Computed values

crystal & symmetry & system & functional & result \\
\hline
Li$_3$AsO$_4$ & Pmn2$_1$ & +2.4% uniaxial strain along [001], other dimensions held & PBEsol & mean distance to the nearest neighbour 1.816 Å; shortest distance from As to its first shell of neighbours 1.725 Å; longest distance from As to its first shell of neighbours 1.727 Å \\
AgNbSi$_2$ & P4/nmm & on the lattice of ZrAgSi2 & PBEsol & mean distance to the nearest neighbour 2.693 Å; mean distance from the Nb site to its 8 nearest neighbours 2.747 Å \\
Ag$_2$CO$_3$ & P6$_3$/mmc & on the lattice of Na2CO3 & r²SCAN & mean distance to the nearest neighbour 1.675 Å; mean distance from the Ag site to its 6 nearest neighbours 2.462 Å \\
Cd$_3$Ni$_3$Te$_4$ & Pm & -2.4% biaxial strain in the (010) plane, other dimensions held & PBEsol & mean distance to the nearest neighbour 2.556 Å; shortest distance from Cd to its first shell of neighbours 2.530 Å; longest distance from Cd to its first shell of neighbours 3.452 Å \\
PbRb$_2$O$_3$ & Cmc2$_1$ & on the lattice of Cs2PbO3 & PBE & mean distance to the nearest neighbour 2.427 Å; mean distance from the Rb site to its 6 nearest neighbours 3.146 Å \\
ferroelectric TaLiO$_3$ & R3c & +1.6% uniaxial strain along [0001], other dimensions held & PBEsol & mean distance to the nearest neighbour 1.944 Å; shortest distance from Li to its first shell of neighbours 2.059 Å; longest distance from Li to its first shell of neighbours 2.284 Å \\
MgAlInO$_4$ & R3m & +1.5% shear strain between [11-20] and [0001] & PBE & mean distance to the nearest neighbour 1.960 Å; shortest distance from In to its first shell of neighbours 2.196 Å; longest distance from In to its first shell of neighbours 2.226 Å \\
Si$_3$C & P$\bar{3}$m1 & on the lattice of Ge3C & LDA & mean distance to the nearest neighbour 2.126 Å; mean distance from the Si site to its first shell of neighbours 2.309 Å \\
PbHfLaKO$_6$ & F$\bar{4}$3m & on the lattice of KLaHfTiO6 & PBEsol & mean distance to the nearest neighbour 2.136 Å; mean distance from the Pb site to its 6 nearest neighbours 2.026 Å \\
cubic TiSrO$_3$ & Pm$\bar{3}$m & +1.5% biaxial strain in the (111) plane, other dimensions held & PBEsol & mean distance to the nearest neighbour 2.128 Å; shortest distance from Sr to its first shell of neighbours 2.769 Å; longest distance from Sr to its first shell of neighbours 2.796 Å \\
HfMoS2Te2 & P3m1 & +1.6% biaxial strain in the (0001) plane, other dimensions held & rev-vdW-DF2 & mean distance to the nearest neighbour 2.608 Å; shortest distance from Hf to its first shell of neighbours 2.507 Å; longest distance from Hf to its first shell of neighbours 2.507 Å \\
NbO$_2$ & I4$_1$/a & +1.5% biaxial strain in the (001) plane, other dimensions held & PBEsol & mean distance to the nearest neighbour 1.961 Å; shortest distance from Nb to its first shell of neighbours 1.938 Å; longest distance from Nb to its first shell of neighbours 2.188 Å \\
Ni$_2$CoB$_3$ & Amm2 & +3% biaxial strain in the (001) plane, other dimensions held & PBE & mean distance to the nearest neighbour 1.962 Å; shortest distance from Co to its first shell of neighbours 2.122 Å; longest distance from Co to its first shell of neighbours 2.225 Å \\
Ga4Se3S & P3m1 & - & PBE+D3(BJ) & mean distance to the nearest neighbour 2.436 Å; lattice constant a 3.727 Å; lattice constant c 15.71 Å; mean distance from the Ga site to its 4 nearest neighbours 2.444 Å \\
Cu2HgSiSe4 & I-4 & -2.4% biaxial strain in the (001) plane, other dimensions held & PBE & mean distance to the nearest neighbour 2.381 Å; shortest distance from Si to its first shell of neighbours 2.318 Å; longest distance from Si to its first shell of neighbours 2.318 Å \\
VWN2 & P4/mmm & on the lattice of TiWN2 & PBE & mean distance to the nearest neighbour 2.141 Å; mean distance from the V site to its 6 nearest neighbours 2.150 Å \\